[PBEsol] HgCu2GeSTe3 (space group Cm): lattice constant a = 8.435 Å, lattice constant b = 8.464 Å, lattice constant c = 7.081 Å, density = 6.585 g/cm³, mean distance to the nearest neighbour = 2.421 Å, β of the conventional cell = 125.6 °